DFT results

- Bi2GaZr3Hf3 [P-62m, #189]: DFT-r2SCAN real dielectric function ε_1(633 nm) 1.0, imaginary relative permittivity (2nk) at 633 nm 25
- schafarzikite-type MgSb2O4: DFT-r2SCAN average net Bader charge per Mg atom 1.76 e, average net Bader charge per Sb atom 1.90 e, average net Bader charge per O atom -1.39 e
- PbAl2Se4O12 [P1, #1]: DFT-HSE06 calculated smallest direct band-gap energy E_g,dir 5.34 eV, calculated electronic band gap E_g with SOC included 4.82 eV, calculated minimum vertical band gap in the presence of SOC 4.87 eV
- Tm2BaSe4 [Pnma, #62]: r2SCAN+rVV10 average net Bader charge per Ba atom 1.45 e, average net Bader charge per Tm atom 1.92 e, average net Bader charge per Se atom -1.32 e
- Sc3Cu8Zn [R3m]: DFT-r2SCAN spectral width of the indefinite-permittivity range 0.00 eV, ⟨ε_2^inter⟩ (800–2500 nm) 46
- SrC8 [P6/mmm]: DFT-r2SCAN lightness in the CIE L*a*b* color space 80, redness (a*) 2, b* coordinate in CIELAB colour space 6, CIELAB chroma 6
- PbCoHBP2O9 [P-1]: r2SCAN+U calculated band gap 3.84 eV
- GaPdLa [Pnma, #62]: DFT-r2SCAN compression modulus 84 GPa
- Mo13V2 [P-1, #2]: DFT-r2SCAN single-crystal elastic constant C11 438 GPa, single-crystal elastic constant C12 169 GPa, single-crystal elastic constant C13 183 GPa, single-crystal elastic constant C22 430 GPa, single-crystal elastic constant C23 192 GPa, single-crystal elastic constant C33 415 GPa
- ZnCu2GeTe4 [I-42m, #121]: r2SCAN+rVV10 average net Bader charge per Cu atom 0.19 e, average net Bader charge per Zn atom 0.56 e, average net Bader charge per Ge atom 0.43 e, average net Bader charge per Te atom -0.34 e
- Ca3PtCu [Pmmn]: DFT-r2SCAN main component V_zz of the EFG tensor at Cu 3.53 ×10²¹ V/m², copper electric field gradient (EFG) asymmetry parameter 0.76, abs(C_Q) for Cu 18.8 MHz, Cu NQR frequency ν_NQR (highest line) 10.2 MHz
- Mg2Pd2Zn15 [R-3m]: DFT-r2SCAN reflectance at 450 nm 73 %, reflectance at 550 nm 74 %, reflectance at 633 nm 76 %, reflectance at 650 nm 76 %
- ordered In0.5Ga1.5O3 [P-1, #2]: DFT-r2SCAN single-crystal elastic constant C11 339 GPa, single-crystal elastic constant C12 120 GPa, single-crystal elastic constant C13 88.7 GPa, single-crystal elastic constant C22 214 GPa, single-crystal elastic constant C23 114 GPa, single-crystal elastic constant C33 305 GPa
- PtPd4Nb2 [C2/m, #12]: DFT-r2SCAN shear modulus μ 75.2 GPa, Young's modulus 203 GPa, lateral contraction ratio ν 0.35, volumetric mass density 12.3 g/cc, hydrostatic bulk modulus 219 GPa, universal anisotropy factor A_U 0.91
- Ni5Sc6Ge [Cmmm, #65]: DFT-r2SCAN imaginary dielectric function ε_2 (interband only) at 3 eV 13, imaginary dielectric function ε_2 (interband only) at 5 eV 10
- Zn2IrMgBa [P4/mmm, #123]: DFT-r2SCAN minimum Ir–Zn interatomic distance 2.47 Å, minimum Mg–Ir interatomic distance 2.48 Å, minimum Ba–Mg interatomic distance 3.49 Å
- NpNaKSe3 [P21/m, #11]: r2SCAN+rVV10 E_f -1.55 eV per atom
- VNaP2S6 [Fdd2, #43]: DFT-r2SCAN average Bader volume per Na atom 10.0 Å³, average Bader volume per V atom 10.0 Å³, average Bader volume per P atom 10.9 Å³, average Bader volume per S atom 32.1 Å³
- Pt5NiSb [P4/mmm, #123]: DFT-r2SCAN bulk resistivity times mean free path along the axis where the product is largest 15.0 ×10⁻¹⁶ Ω m²
- CuNi3 [Pmm2, #25]: DFT-r2SCAN average Bader volume per Ni atom 10.8 Å³, average Bader volume per Cu atom 10.6 Å³
- La3Au2Ga4 [C2/m]: DFT-r2SCAN D(E_F) with spin-orbit interaction 0.50 per eV per atom
- AuCu2Rh [P4/mmm, #123]: DFT-r2SCAN imaginary dielectric function ε_2 (interband only) at 0.5 eV 129, imaginary dielectric function ε_2 (interband only) at 0.75 eV 66, imaginary dielectric function ε_2 (interband only) at 1 eV 59, imaginary dielectric function ε_2 (interband only) at 1.25 eV 33, imaginary dielectric function ε_2 (interband only) at 1.5 eV 23, imaginary dielectric function ε_2 (interband only) at 2 eV 19
- lead pyroarsenate [C2/m, #12]: DFT-r2SCAN energy above the convex hull 41 meV per atom, cohesive energy 4.23 eV per atom, volumetric mass density 6.18 g/cc, formation energy with SOC -1.322 eV per atom; vs experimental value: Pb2As2O7 (phase not stated): density 6.85 g/cm³ (288 K)
- Ce2SeS2 [Immm, #71]: r2SCAN+rVV10 electron effective mass along a 0.86 m_e, electron effective mass along the c axis 1.1 m_e, electron effective mass along [010] 3.7 m_e